Computed values

When tetragonal (P42/nmc) HfO2 with Sc on 6.25% of the cation sites and W on 3.12% of the cation sites (stress-free, one quasi-random Hf29Sc2WO64 cell) is calculated with DFT-LDA (remark: not checked against measurements), the orientationally averaged ε∞ is 5.28.
When ZrO2 with the monoclinic P21/c structure, In acceptors on 6.25% of the cation sublattice, O-site vacancies (1.56%) providing charge compensation (stress-free, one quasi-random Zr30In2O63 cell) is calculated with DFT-LDA (remark: not checked against measurements), the orientationally averaged ε∞ is 5.24.
We ran r2SCAN meta-GGA on Hf0.5Zr0.5O2 with the monoclinic P21/c structure, Sr acceptors on 3.12% of the cation sublattice, O-site vacancies (1.56%) providing charge compensation (stress-free, one quasi-random Zr16Hf15SrO63 cell) (remark: not checked against measurements) and found that its orientationally averaged ε∞ is 4.65.
When Ga- and Ta-codoped o-Hf0.5Zr0.5O2 (Pca2₁), Ga at 6.25% and Ta at 6.25% of the cation sublattice (stress-free, one quasi-random Hf14Zr14Ga2Ta2O64 cell) is calculated with HSE06 hybrid DFT (remark: not checked against measurements), the orientationally averaged ε∞ is 4.56.